orthorhombic ordered TiSi0.5Ge0.5 [Pmmm, No. 47] / DFT (r2SCAN) (remark: doubtful: it includes the strain energy of another functional's geometry) / formation energy -0.49 eV per atom
monoclinic CoPd3Ni2 [C2/m, No. 12], ε_[001] = -1.5%, uniaxial / DFT-PBEsol / density of states within about 0.2 eV of the Fermi level 1.241 states/eV per atom / spin polarisation near the Fermi level -75.39 % / largest spin moment on one atom 1.912 μB
Co3Cu3Sn2 [R-3m] / optB88-vdW / net magnetic moment 0.43 μB per atom
tetragonal La2ScTiO6 [P4/mmm, No. 123], P = 1.5 GPa / DFT (r2SCAN) (remark: doubtful) / largest spin moment on one atom 0.529 μB
hexagonal HfNbN2 [P-6m2, No. 187], +1.5% isotropic strain within the (0001) plane / PET-OMat-S (machine-learned potential) / energy relative to the unstrained cell 8.754 meV/atom / mean in-plane stress, positive in tension 8.118 GPa
trigonal In2GaSb3 [P3m1, No. 156], +1% isotropic strain within the (0001) plane / DFT-PBEsol / energy relative to the unstrained cell 1.741 meV/atom / mean in-plane stress, positive in tension 0.872 GPa
ordered Ge2PBr0.5Cl0.5, 2D slab, uniaxial strain of +6% in the sheet plane, transverse to the shortest primitive vector, no Poisson relaxation / DFT (LDA) (remark: doubtful) / ionization potential 5.62 eV
rock-salt GeTe / HSE03 / calculated band gap 0.27 eV [lab value: GeTe (R3m): optical gap 0.5 eV]
monoclinic ScNbNi2 [Pm, No. 6], ε_[100] = +1.2%, uniaxial / PET-OMat-S (machine-learned potential) / energy relative to the unstrained cell 0.487 meV/atom / uniaxial stress, positive in tension 0.504 GPa
orthorhombic WO3 [Cmcm, No. 63], ε_[100] = -3%, uniaxial / DFT-PBE (remark: without LO-TO splitting) / highest zone-center phonon frequency 965 cm⁻¹
rhombohedral AuInI4 [R-3m, No. 166] / PBE+D3(BJ) / lattice constant a 4.219 Å / lattice constant c 78.29 Å / density 6.764 g/cm³ / mean distance to the nearest neighbour 3.009 Å
monoclinic SnSi2O6 [C2, No. 5] / PBEsol+D3 (remark: without LO-TO splitting) / highest zone-center phonon frequency 1006 cm⁻¹
trigonal ordered Mg0.5Zn0.5O [P3m1, No. 156] / DFT (LDA) / volume 11.5 Å³ per atom
W3S4Se2, 2D slab, biaxial in-plane strain ε = -1.2% / DFT (r2SCAN) / mean distance to the nearest neighbour 2.428 Å / height between the outermost atoms 3.314 Å / shortest distance from W to its first shell of neighbours 2.391 Å / longest distance from W to its first shell of neighbours 2.528 Å
tetragonal MgPb3O4 [I4mm, No. 107] / DFT (LDA) / calculated band gap 2.10 eV
monoclinic CuScCl4 [P2/m, No. 10], in the CuInCl4 lattice / PBE+D3(BJ) (remark: doubtful) / mean electron effective mass 1.83 electron masses